Calculated properties

r2SCAN on HSE06 geometries gives a Mg–Si defect pair (Mg_In–Si_In) in bixbyite In2O3 in No. 206 (charge +1, spin 1/2, on the In site with 6 O at a mean 2.18 Å and the In site with 6 O at a mean 2.19 Å, about C1 symmetry, nucleus: In with 6 O at 2.13 to 2.34 Å, 2.13 Å from the atom with the most spin) (remark: a lower, rearranged state exists) an e²Qq/h of ¹¹⁵In of 77.6 MHz and a Voronoi atomic spin population ρ of -0.009 electrons.